According to PET-OMat-S (machine-learned potential), a neutral aluminum-site vacancy (V_Al) (site 1 of 2) in Ag₂Al in Cm (36-atom cell, Al-rich) has a formation energy of 0.83 eV.
At the HSE06+D3(BJ) level, I substituting for Te in HfSTe in P-3m1 (1 in 8) shows a density of states within about 0.4 eV of the Fermi level of 0.248 states/eV per atom.
According to DFT-PBEsol, Cs₆Sn₂BiSb₅ in P1 (remark: doubtful: it relaxed to a cell whose proportions differ from the given one's by over 8%) has a volume of 43.9 Å³ per atom.
At the r²SCAN+SOC level, MgTaIrZn in F-43m shows a volume of 15.5 Å³ per atom.
According to DFT-r2SCAN, the (010) surface of MgHgS2 in Pmc21 (14.0 Å film) has a surface energy of 0.25 J/m².
At the DFT-PBEsol level, a lanthanum substitutional on titanium (La_Ti) in ramsdellite-type TiO₂ (1 in 8) shows a net spin moment of the cell of 1 μB and a largest spin moment on one atom of 0.385 μB.
At the DFT-PBEsol level, an arsenic substitutional on tellurium (As_Te) in Mg₂SiTe₄ in I4̄2m (1 in 20) shows a net spin moment of the cell of 1 μB and a largest spin moment on one atom of 0.319 μB.
According to r²SCAN-L, a neutral antimony-site vacancy (V_Sb) in Ti₆PdSb₂ in P31m (27-atom cell) has a density of states within about 0.4 eV of the Fermi level of 1.155 states/eV per atom.
At the optB88-vdW level, a tin substitutional on phosphorus (Sn_P) in NaCl-type InP (1 in 27) (remark: doubtful) shows a density of states within about 0.4 eV of the Fermi level of 0.428 states/eV per atom.
At the DFT-HSE06 level, the RbZnInAs₂ (1 0 0) surface in C2/m (20.2 Å film) shows a calculated band gap of 0.94 eV.
According to optB88-vdW, the V₂ZnN (112̄0) surface in R3̄m (5.7 Å film) has a density of states within about 0.2 eV of the Fermi level of 0.892 states/eV per atom.
At the vdW-DF-cx+SOC level, the PuNiC₂ (0 1 0) surface in Amm2 (4.5 Å film) (remark: doubtful: it includes the strain energy of another functional's geometry) shows a surface energy of 2.37 J/m².
According to AM05, the MoNi₈ (1 0 0) surface in I4/mmm (3.7 Å film) has a density of states within about 0.2 eV of the Fermi level of 1.714 states/eV per atom, a spin polarisation near the Fermi level of -56.88 % and a largest spin moment on one atom of 0.652 μB.
According to DFT-HSE06, a platinum substitutional on copper (Pt_Cu) (site 1 of 3) in AuCu₆Sn₅ in P6̄m2 (1 in 18) (remark: doubtful) has a substitution energy of -1.53 eV.
At the r²SCAN+D3(BJ) level, the AgAt (1 1 0) surface in F4̄3m (11.7 Å film) (remark: doubtful: the cells may differ in a second way, such as a distortion that only some of them made, so their differences needn't come from the stated change) shows an ionization potential of 5.79 eV.
At the DFT-r2SCAN level, Cd substituting for Mg in BaMg2Ag4 in I4/mmm (1 in 8) shows a density of states within about 0.4 eV of the Fermi level of 0.364 states/eV per atom.
At the DFT (LDA) level, InGeTe3 in P-31m (remark: doubtful: it includes the strain energy of another functional's geometry) shows a formation energy of -0.17 eV per atom.
At the DFT-r2SCAN level, neutral interstitial gold (Auᵢ) in Sc₅Rh₂Au in Fmmm (32-atom cell) shows a density of states within about 0.4 eV of the Fermi level of 0.807 states/eV per atom.
At the DFT-r2SCAN level, Cs4AuH3 in Pmmm shows a lattice constant a of 4.633 Å, a lattice constant b of 6.789 Å and a lattice constant c of 9.509 Å.
According to DFT-r2SCAN, the TiFeCuAl (1 1 0) surface in F4̄3m (4.1 Å film) (remark: doubtful: it includes the strain energy of another functional's geometry) has a surface energy of 2.03 J/m².
At the r²SCAN+SOC level, a gold substitutional on platinum (Au_Pt) in La₆Ir₂PtNi in R3 (1 in 4) shows a density of states within about 0.4 eV of the Fermi level of 0.779 states/eV per atom.
At the DFT-PBEsol level, the La₂NiTiO₆ (112̄0) surface in R3̄ (5.6 Å film) (remark: not the ground state) shows a surface energy of 1.02 J/m².
According to HSEsol, the (11-20) surface of MgCd2STe2 in P3m1 (8.8 Å film) has an electron affinity of 3.75 eV.
At the DFT-PBEsol level, a nickel substitutional on rhodium (Ni_Rh) in YRhAl₄Ge₂ in R3̄m (1 in 4) (remark: doubtful) shows a substitution energy of 0.72 eV.
At the BLYP level, an indium substitutional on silicon (In_Si) in SiP₂O₇ in P2₁/c (1 in 4) (remark: doubtful: it includes the strain energy of another functional's geometry) shows a substitution energy of 4.85 eV.
According to vdW-DF, Fe substituting for Al in chalcopyrite CuAlS2 in I-42d (1 in 8) has a net spin moment of the cell of 5 μB and a largest spin moment on one atom of 3.441 μB.
According to DFT-r2SCAN, a neutral iridium-on-germanium antisite defect (Ir_Ge) in Ca₂Ir₂GeSi in P4mm (24-atom cell) has a mean outward shift of the defect site's first shell of neighbours of 0.000 Å and a largest shift of a host atom of 0.132 Å.
At the DFT-HSE06 level, Ag₃Pd₃Cd₂ in Fmmm shows a calculated band gap of 0.00 eV.
According to DFT-HSE06, RbKH₂I₄ in I422 has a formation energy of -0.87 eV per atom.
At the rev-vdW-DF2 level, a neutral tin-site vacancy (V_Sn) (10-fold site) in Sr₃In₈Sn₃ in C2/m (28-atom cell, from the pure elements) (remark: doubtful: it includes the strain energy of another functional's geometry) shows a formation energy of -0.08 eV.
At the DFT (LDA) level, the (110) surface of LiCl in P42/mnm (11.6 Å film) (remark: doubtful: it includes the strain energy of another functional's geometry) shows a surface energy of 0.60 J/m².
At the SevenNet-l3i5+D3(BJ) (machine-learned potential) level, Cs₂AgCoI₄Cl₂ in C2/m shows a volume of 34.5 Å³ per atom.